Computed values

The reaction Hf(MeCp)2Me(OMe) → C14H19HfO* + H* (by C-H scission; Hf(MeCp)2Me(OMe) = methoxo(methyl)bis(methylcyclopentadienyl)hafnium) at a full inhibitor layer of trimethoxy(propyl)silane (bound by Si(nPr)(OMe)3 → SiC6H15O3* + ½ H2; 1.9 per nm²), less one molecule per cell, on clean Ru(0001) surface (1.57 nm² supercell) was studied in r2SCAN+rVV10 (remark: not checked against measurements; other bonds change too), where its energy of the adsorbed products relative to the separated reactants equals -2.02 eV.